Simulation summary

transition-state theory on optB88-vdW//r2SCAN+rVV10 run on pristine Ru(0001), tetraisopropoxohafnium adsorbed on a full inhibitor layer of aniline (bound by aniline → C6H6N* + ½ H2; 1.9 per nm²), less one molecule per cell,, 10 Pa gas pressure, 1.57 nm² cell (remark: not checked against measurements; with estimated vibrations) finished: log10 of the equilibrium fractional coverage of the molecular (non-dissociated) precursor state at 250 °C, ignoring its reactions = 0.0
transition-state theory on optB88-vdW//r2SCAN+rVV10 run on a-Al2O3 slab with 7.2 surface OH per nm², 3-hexyne adsorbed, 10 Pa gas pressure, 1.11 nm² cell (remark: not checked against measurements; includes a surface proton's move; one patch of a glass that a learned potential made; the slab has a lower form) finished: log10 of the equilibrium fractional coverage of the molecular (non-dissociated) precursor state at 250 °C, ignoring its reactions = -5.0
transition-state theory on ωB97M-V//r2SCAN+rVV10 run on a-SiO2 slab with 4.1 surface OH per nm², (2,4-dimethylpentadienyl)(ethylcyclopentadienyl)ruthenium adsorbed, 10 Pa gas pressure, 1.45 nm² cell (remark: not checked against measurements; one patch of a glass that a learned potential made; the slab has a lower form) finished: log10 of the equilibrium fractional coverage of the molecular (non-dissociated) precursor state at 250 °C, ignoring its reactions = -2.6
transition-state theory on r2SCAN+rVV10 run on pristine W(110), WCl5 adsorbed on a full inhibitor layer of acetic acid (bound by AcOH → C2H3O2* + ½ H2; 7.4 per nm²), 10 Pa gas pressure, 1.48 nm² cell (remark: not checked against measurements; the adsorbed precursor is ionized, so this holds only at about one per cell; with estimated vibrations) finished: log10 of the equilibrium fractional coverage of the molecular (non-dissociated) precursor state at 400 °C, ignoring its reactions = -4.1